DFT results

At the r²SCAN level, the BaSrGe3(100) surface (space group Cmcm) (film thickness 9.7 Å) shows a density of states N(E) averaged over approximately E_F ± 0.2 eV of 0.452 states/eV per atom.

At the PET-OMat-S (machine-learned potential) level, Ta substituting for Ti in Ti2In5 (space group P4/mbm) (1 in 8) shows a ΔE_sub of 0.8 eV.

At the MVS level, a sheet of HfZr2TiTe8 (space group P2/m) (1 layer) shows a theoretical E_gap of 0.0 eV.

At the r²SCAN level, a neutral Sr vacancy in SrSnS2F (space group P4/nmm) (40-atom cell) (remark: doubtful) shows a density of states N(E) averaged over approximately E_F ± 0.4 eV of 0.258 states/eV per atom.

At the PET-OMAD-S (machine-learned potential) level, Mg5TiIr6 (space group Immm) shows an E_form of -0.4 eV atom⁻¹.

According to GGA-PBEsol, Pt replacing Si in Ba3SiO5 (tribarium silicate) (space group I4/mcm) (on 1 of 4 sublattice sites) has a total magnetization of the cell of 2 μB and a maximum atom-resolved spin moment of 0.621 μB.

According to DFT-LDA, a neutral Li interstitial in Ta2Sn3Se10 (space group P-3m1) (45-atom cell, from the pure elements) (remark: doubtful: it includes the strain energy of another functional's geometry) has an energy of formation of -1.7 eV.

According to GGA-PBEsol, the AgAl7(11-20) surface (space group R-3m) (film thickness 5.7 Å) has a theoretical E_gap of 0.0 eV.